Computed values

r2SCAN meta-GGA gives CsLiMgH4 (P4/nmm) a ΔEf of -0.26 eV atom⁻¹.

r²SCAN+U+rVV10 gives BiNi3O6 (R3, #146) a volume of 10.6 Å³/atom.

r2SCAN meta-GGA predicts that Ba2Mn2O5 (Ama2, #40) has a shear modulus of elasticity of 60 GPa and a modulus of elasticity in tension of 150 GPa.

r2SCAN meta-GGA gives Th3Ni3Bi4 (I-43d, #220) (temperature: 300) a lattice thermal conductivity along [001] at 300 K obtained by solving the BTE with r2SCAN force constants of 3.70 W m-1 K-1.

HSE06 hybrid DFT predicts that LiNO3 (P6322) has a calculated lowest direct bandgap of 4.83 eV.

r²SCAN+rVV10 gives GaSn2O3(BO3) (P21/c) a ΔEf of -1.99 eV atom⁻¹.

r2SCAN meta-GGA gives Cr6PdGa4 (P4/mmm) a ΔEf of -0.15 eV atom⁻¹.

r2SCAN meta-GGA predicts that epsilon-Cu3Sn (Pmmn, #59) has a density of 9.16 g/cm3, an E_hull (compound itself excluded from the hull) of 32 meV atom⁻¹, a cohesive energy of the solid of 3.70 eV atom⁻¹ and a density of states at the Fermi level of 0.26 per eV per atom. As measured, Cu3Sn (Pmmn) has a density of 8.9 g/cm³ (orthorhombic Cu3Ti type).

r2SCAN meta-GGA predicts that niobium oxide phosphate (Pnma, #62) has a ΔEf of -2.68 eV atom⁻¹.

r²SCAN+U gives FeCr3O6 (R3, #146) a net spin moment of 0.40 μB per atom.

r²SCAN+rVV10 predicts that Ta3Al3Bi4 (Cm) has a net spin moment of 0.00 μB per atom.

r2SCAN meta-GGA gives Ag2InAlO4 (C2/m, #12) a volume of 12.8 Å³/atom.

r2SCAN meta-GGA predicts that SrGa2GeN4 (P6122) has a volume of 13.0 Å³/atom.

r²SCAN+rVV10 predicts that Hf2SnO6 (P21/c, #14) has a volume of 12.1 Å³/atom.

r²SCAN+rVV10 gives the (011) facet of carbon monoxide (Pnma, #62) a surface formation energy of 0.05 J m-2.

r2SCAN meta-GGA gives La2AlWN5 (P-1) a net spin moment of 0.00 μB per atom.